Formula & Symmetry & Case & Functional & Remark & Change in the relaxed work of separation per Zr atom (its segregation energy from the crystal to the new surface, negative if it embrittles) [eV] & Relative change in the relaxed work of separation (from the pure crystal's) [%] \\
\hline
Cu & Fm-3m & cleavage through a sheet of Zr on Cu sites in the (100) plane, 3.92 Zr per nm² or 1 per 4 primitive cells of the plane, neutral cell, cut between atomic planes 1.79 Å apart & PBEsol on rescaled r2SCAN geometries & the same calculation in r2SCAN missed its lab check & -0.46 & -8.0 \\